CCSD(T)//PBE0-D3(BJ) predicts that the gas-phase reaction VCl4 + NH3 → VCl3(NH2) + HCl (remark: not checked against measurements) has an enthalpy of reaction at 298 K of 21.4 kJ/mol.
r²SCAN-D4//PBE0-D3(BJ) predicts that the gas-phase reaction SnH3(NMe2) → SnH4 + MeN=CH2 (remark: not checked against measurements) has an enthalpy of reaction at 298 K of 80.0 kJ/mol.
ωB97M(2)//PBE0-D3(BJ) predicts that the gas-phase reaction S(OMe)2 → SH(OMe) + HCHO (remark: not checked against measurements) has an enthalpy of reaction at 298 K of 40.1 kJ/mol.
optB88-vdW//PBE0-D3(BJ) predicts that the gas-phase reaction Al(hfac)(CH3)2 → Al(hfac)(CH3) + CH3 (hfac: hexafluoroacetylacetonate) (remark: not checked against measurements) has an enthalpy of reaction at 298 K of 249.3 kJ/mol.
ωB97M-V//ωB97X-D3(BJ) predicts that Ir(CH2CHCH2)(CO)3 + CH3OH → Ir(CH3O)(CO)3 + CH3CHCH2 (gas-phase protonolysis) (remark: this method missed its lab check on transition metals' reaction enthalpies) has a ΔH_rxn at 298 K of 35.4 kJ/mol, a ΔG_rxn (100 °C, 1 bar) of 24.0 kJ/mol, a ΔG_rxn (200 °C, 1 bar) of 21.0 kJ/mol, a ΔG_rxn (300 °C, 1 bar) of 18.2 kJ/mol and a ΔG_rxn (400 °C, 1 bar) of 15.5 kJ/mol.
RPBE//PBE0-D3(BJ) predicts that the gas-phase reaction AlH(CH3)2 → AlH(CH3) + CH3 (remark: not checked against measurements) has an enthalpy of reaction at 298 K of 308.1 kJ/mol.
optB88-vdW//PBE0-D3(BJ) gives the gas-phase reaction Al(C2H5)F2 → AlHF2 + C2H4 (remark: the same calculation in ωB97M-V missed its lab check) an enthalpy of reaction at 298 K of 115.6 kJ/mol.
r²SCAN-D4//ωB97X-D3(BJ) gives W(CO)5 + CH3OH → WH(CH3O)(CO)5 (gas phase, oxidative addition) (remark: the same calculation in ωB97M-V missed its lab check on transition metals' reaction enthalpies) a ΔH_rxn at 298 K of 5.6 kJ/mol.
r²SCAN+rVV10//PBE0-D3(BJ) gives the gas-phase reaction Hhfac → CF3C(OH)CHCO + CF3 (Hhfac: hexafluoroacetylacetone (enol), hfac: hexafluoroacetylacetonate) (remark: not checked against measurements) an enthalpy of reaction at 298 K of 350.8 kJ/mol.
ωB97M-V//ωB97X-D3(BJ) predicts that the gas-phase reaction HfCpCl3 + Si(O)(OSiH3)2 → Hf(OSiCl(OSiH3)2)CpCl2 (second reactant: a molecular model of a silanone, which is an Si=O; surface modeled: silica) (remark: not checked against measurements) has a ΔH_rxn at 298 K of -295.5 kJ/mol, a ΔG_rxn (100 °C, 1 bar) of -221.0 kJ/mol, a ΔG_rxn (200 °C, 1 bar) of -200.1 kJ/mol, a ΔG_rxn (300 °C, 1 bar) of -179.3 kJ/mol and a ΔG_rxn (400 °C, 1 bar) of -158.4 kJ/mol.
optB88-vdW//PBE0-D3(BJ) predicts that the gas-phase reaction Si(CH3)3(OC(CF3)(CHC(CF3)(O))) → Si(CH3)3(OH) + CF3CCC(CF3)O (remark: not checked against measurements) has an enthalpy of reaction at 298 K of 192.3 kJ/mol.
optB88-vdW//PBE0-D3(BJ) gives the gas-phase reaction SiCl3OCH3 → SiCl3OCH2 + H (remark: not checked against measurements) an enthalpy of reaction at 298 K of 404.1 kJ/mol.
ωB97M(2)//PBE0-D3(BJ) predicts that the gas-phase reaction BiH2(OiPr) → BiH3 + Me2CO (remark: not checked against measurements) has an enthalpy of reaction at 298 K of 44.2 kJ/mol.
ωB97M-V//PBE0-D3(BJ) predicts that the gas-phase reaction AlH3 + NH3 → AlH2(NH2) + H2 (remark: not checked against measurements) has an enthalpy of reaction at 298 K of -89.6 kJ/mol, a G(products) − G(reactants) at 298 K and 1 bar of -84 kJ/mol, a G(products) − G(reactants) at 500 K and 1 bar of -82 kJ/mol and a G(products) − G(reactants) at 700 K and 1 bar of -80 kJ/mol.
r²SCAN-D4//PBE0-D3(BJ) predicts that the gas-phase reaction Ni(dmamp)2 + H2O → Ni(OH)(dmamp) + Hdmamp (dmamp: 1-dimethylamino-2-methyl-2-propoxo) (remark: not checked against measurements; a ground state's spin is unsure; the program warned about an electronic state) has an enthalpy of reaction at 298 K of 94.3 kJ/mol.
CCSD(T)//PBE0-D3(BJ) predicts that the gas-phase reaction HfCp(NMe2)3 → HfCpH(NMe2)2 + MeN=CH2 (remark: not checked against measurements) has an enthalpy of reaction at 298 K of 181.6 kJ/mol.